Simulation summary

r2SCAN predicts that a Ga atom (bonded to 4 O; to 5 O without the defect; 3.41 Å from the defect) at interstitial H (charge -1; as H on metal; nearest metals Ga at 1.6 Å, Ga at 1.9 Å, Ga at 2.9 Å, Ga at 3.0 Å and Ga at 3.4 Å) in a-Ga2O3 (remark: not checked against measurements; a learned potential made the glass; usually not the lowest form at this charge; includes a lasting rearrangement of the glass; without the cell's charged background, about 0.2 eV higher per unit of positive charge; with the core hole its sign may differ) has an initial-state Ga 1s binding-energy shift (relative to its element's mean in the defect-free film) of 0.03 eV and an initial-state Ga 1s binding-energy shift (relative to the same atom without the defect) of 0.20 eV.
r2SCAN+rVV10 predicts that a loss peak (mostly the O-H stretch of OH bonded to Hf) in the infrared difference spectrum (after less before, reacting groups only, field normal to the surface, 20 cm-1 line width) of the step O-H* + TiCl4 → O-TiCl3* + HCl on hydroxylated (-111) surface of monoclinic HfO2 with 2.3 terminal OH/nm² and 2.3 bridging OH/nm² (cell area 1.3 nm²) (remark: such values missed their lab check in r2SCAN+rVV10; the product may have lower forms) has a harmonic wavenumber of 3809 cm-1.
optB88-vdW on rev-vdW-DF2 geometries predicts that an ordered monolayer of the carboxylic acid C12H24O3 (R-COOH → RCOO* + ½ H2, R = 11-hydroxyundecyl) on bare Pt(111) (3.75 molecules per nm², 1 per cell) (remark: not checked against measurements) has a reaction energy per molecule (from the uncoated surface and the gas, negative if favourable) of -1.58 eV.
HSE06 ΔSCF on r2SCAN geometries predicts that an In atom (with a share of the trapped electrons; neighbours O at 2.06, 2.08, 2.29, 2.29 and 2.55 Å; nearest metal In at 2.83 Å; 2.67 Å from the defect) at interstitial H (charge -1; as a hydroxyl; nearest metals Ga at 2.5 Å, In at 2.6 Å, In at 2.7 Å, Ga at 2.8 Å and In at 3.5 Å) in amorphous In-Ga-O with In:Ga = 2:1 (remark: not checked against measurements; a learned potential made the glass; it may ionize in a larger cell; metals trap two of the electrons, and in HSE06 such forms are almost never as stable as charge +1; without the cell's charged background, about 0.2 eV higher per unit of positive charge) has a core-level In 3d binding-energy shift (relative to its element's mean in the defect-free film) of -0.44 eV.
r2SCAN on HSE06 geometries gives an osmium dopant on a zirconium site in monoclinic zirconia (charge -3, spin 1/2, about C1 symmetry, nucleus: Zr with 7 O at 2.05 to 2.36 Å, 3.65 Å from the atom with the most spin) (remark: hardly checked against measurements for such a metal; this charge is never the stable one; the isotropic part is numerically unsure by about 3 MHz; the isotropic part lacks core polarization; in a test radical the isotropic part was over 25% off the all-electron value) an isotropic ⁹¹Zr hyperfine coupling a of -5.48 MHz.
ωB97M-V//ωB97X-D3(BJ) predicts that the gas-phase protolysis MoH2Cp2 + (CH3)3CNH2 → MoH((CH3)3CNH)Cp2 + H2 has a Eckart tunneling factor at the highest transition state (100 °C) of 1.2, a Eckart tunneling factor at the highest transition state (200 °C) of 1.1, a Eckart tunneling factor at the highest transition state (300 °C) of 1.1 and a Eckart tunneling factor at the highest transition state (400 °C) of 1.1.
r2SCAN predicts that the asymmetric 69° grain boundary (-3 -7 5)/(3 -1 11) in L10 TiAl (remark: without spin, though a magnetic state lies lower) has a radius of the largest interstitial hole, to the nearest nucleus of 2.30 Å.
rev-vdW-DF2 predicts that Cu(Me-amd) adsorbed on Al-terminated θ-CuAl2(001) precovered with 2.7 CH3CH(CH2)CH3 per nm² (1.46 nm² cell, Me-amd: N,N'-dimethylacetamidinate) (remark: this method missed its lab check on clean surfaces; the surface itself rearranges; an adsorbed state may be short-lived; the search may have missed a lower arrangement of the layer) has a change in adsorption energy from the clean surface (positive if weaker) of 0.01 eV.
PBEsol predicts that the band of the skeletal bend at N bonded to two C and two Mo (mixed with the rock of CH3 bonded to N; symmetric Mo-N stretch of N bonded to two C and two Mo; one mode per cell) at the reacting site before the step NMe2* + H* → HNMe2 (earlier: HNMe2 dissociates at a bond to H) on bare Mo(110) (1.1 nm² cell) (remark: such values missed their lab check in r2SCAN+rVV10) has a harmonic wavenumber of 498 cm-1.
r2SCAN with a full core hole gives an O atom (neighbours In at 2.14 Å (which has 5 O), In at 2.18 Å (6 O), In at 2.18 Å (6 O), In at 2.37 Å (6 O); 3.35 Å from the defect) at an O vacancy (charge +2; the missing O was bonded to 2 In and 1 Zn; nearest metals Zn at 2.1 Å, In at 2.5 Å, In at 2.5 Å, Zn at 2.6 Å and In at 3.4 Å) in amorphous In-Zn-O with In:Zn = 5:1 (1 eV line broadening, absolute energy scale set by the measured peak of ZnO) (remark: such values missed their lab check; a learned potential made the glass) an onset of the O K-edge absorption (where the cross-section reaches 0.25 Mb) of 531.44 eV, a centroid of the O K-edge absorption (over 528 to 548 eV) of 538.25 eV, a peak energy of the O K-edge absorption (1st of 3 peaks) of 533.0 eV, a peak energy of the O K-edge absorption (2nd of 3 peaks) of 537.0 eV and a peak energy of the O K-edge absorption (3rd of 3 peaks) of 546.2 eV.
PBEsol on r2SCAN geometries predicts that the recoil ejection of Al2Cl6 from the surface of initially bare Al(111), then modified (added Cl: 14.5 per nm²) (kick along the outward normal to the group Al2Cl6 as a whole, which has 1 Al-Cl bond to the surface and whose Al lies 1.21 Å below the highest atom, 0.83 nm² cell at 0 K) (remark: the same calculation in r2SCAN missed its lab check on differences between elements' cohesive energies) has a frozen-atom removal energy (to take neutral Al2Cl6 far away with every atom frozen) of 2.48 eV.
r2SCAN predicts that a single Ir interstitial in H-free a-SiOC containing 9% C (q = -1, ensemble mean over amorphous models, lowest-energy site in each) (remark: this method missed its lab check; the glass is a bond-switching model) has a distance from Ir to its nearest atom of 2.04 Å.